AlYb₂Si₂ (P4/mbm, tetragonal) / r2SCAN / heat of formation: -0.65 eV per atom
La2CSe (R-3m), (10-14) surface / r2SCAN / surface energy γ: 0.53 J/m^2
Ti₆ON₅ (C2/m, monoclinic) / r2SCAN / heat of formation: -2.09 eV per atom
In₂HgCu₂S₅ (Cm, monoclinic) / r²SCAN+rVV10 / calculated density: 5.46 g cm⁻³ / formation energy with respect to competing phases: 15 meV per atom / energy of cohesion: 3.51 eV per atom
In31TcTe16S32 (P1) / r²SCAN+rVV10 / shear modulus μ: 13 GPa / E-modulus: 32 GPa
Ni3Al15Ge4 (Im-3m), (310) surface, no spin / r2SCAN / surface energy γ: 1.32 J/m^2
BeCdSn2As4 (I-42m) / r²SCAN+rVV10 / Wulff shape elongation: 1 / Wulff shape flatness: 1.067 / area fraction of the dominant facet family in the Wulff shape: 47 % / surface energy weighted by Wulff facet area fractions: 0.84 J/m^2 / E_form (5 nm NP): -0.045 eV per atom / Wadell sphericity of the Wulff polyhedron: 0.96
Mg2RhIn5 (P4/mmm), (001) surface / RPBE (remark: relaxed again to a volume 8% larger than its try's) / RPBE adsorption energy of H: 0.76 eV / energy of adsorption of OH (GGA-RPBE): 0.36 eV / difference in adsorption energy (H minus OH) calculated with the RPBE functional: 0.40 eV
ZnLi₄Si (P3̄m1, trigonal) / r2SCAN / bulk modulus: 39 GPa
stannite Cu2ZnSiTe4 (I-42m) / HSE06 / calculated VBM–CBM gap: 1.02 eV; vs measured: band gap 1.47 eV (tetragonal)
MnZnSi₂O₆ (C2/c, monoclinic) / r²SCAN+U / volume per atom: 11.5 A^3/atom
β1-InMg₃ / r2SCAN / heat of formation: -0.11 eV per atom
double perovskite cesium sodium yttrium fluoride / an optimally tuned hybrid (PBE-based) / tuned short-range exact-exchange mixing parameter: 43.0 % / second central moment of the Wannier function used in the tuning procedure: 1.30 Å²
Pr₂NBr₂Cl (Ibam, orthorhombic) / r²SCAN+rVV10 / calculated density: 5.40 g cm⁻³ / formation energy with respect to competing phases: -25 meV per atom
Ga₉Ni₂Mg₃ (Immm, orthorhombic), (001) slab, without spin polarization / r²SCAN+rVV10 / surface energy γ: 0.99 J/m^2
SnCu₂Se₂S (Cmc2₁, orthorhombic) / HSE06 / calculated VBM–CBM gap: 0.46 eV
Cu2MgSiTe4 (I-42m) / r2SCAN / volume per atom: 27.8 A^3/atom
Ag₂CuMg (I4/mmm, tetragonal) / r²SCAN with the RPA's correction / average vacancy-set energy with RPA correction: 0.92 eV
B-Nb2O5 (C2/c), interstitial Na / r²SCAN, against HSE06's band edges / donor transition level below the conduction band minimum: 0.22 eV / deepest defect level measured from the nearest band edge: 0.22 eV
yttrium chromite (Pnma, orthorhombic), temperature: 300 / Boltzmann equation in PET-OMat, on a structure that the potential relaxed and DFT didn't (remark: without scattering by spins) / κ_lat along the b axis at room temperature from the phonon Boltzmann equation with a machine-learned potential: 6.97 W/m·K / κL along c at room temperature (MLIP-BTE): 7.39 W/m·K
Ga₄Sr₃O₉ (P1̄, triclinic), interstitial Cu / the study of a defect (r²SCAN, against HSE06's band edges) / energy of formation of the defect with the Fermi energy at the gap centre, in the growth limit that favours it: 0.83 eV / interstitial formation energy at mid-gap (elemental reference): 0.83 eV
CaAsS3 (P21/c) / r²SCAN+rVV10 / bulk modulus: 37 GPa
MgTi₂O₁₀P₂ (P2₁/c, monoclinic) / r2SCAN / heat of formation: -2.93 eV per atom
silicon disulfide (P2₁/c, monoclinic) / G0W0 from r²SCAN / offset of the lowest direct bandgap above the fundamental bandgap in one-shot GW before excitonic corrections: 0.22 eV